DFT results

DD-RSH-CAM+SOC gives BiF3 [Cmcm] a calculated band-gap energy of 7.27 eV.

PBEsol+SOC predicts that InHI [Immm] has a calculated band-gap energy of 1.32 eV.

r²SCAN gives Cd2PbS2Se [Cmc21, no. 36] a calculated band-gap energy of 2.26 eV.

DSH predicts that AlInMo2O8 [P-3m1, no. 164] has a calculated band-gap energy of 5.18 eV.